Computed values

PBEsol gives La₄PTe₃ (space group Cmmm) a V/N of 31.2 Å3/atom. BLYP+SOC predicts that CrPt6Sn (space group P4/mmm) has a near-Fermi-level density of states (DOS, window half-width ≈ 0.2 eV) of 0.958 states/eV per atom, a maximum site-projected spin moment of 2.695 Bohr magnetons and a magnitude of the largest atomic orbital magnetic moment of 0.153 Bohr magnetons.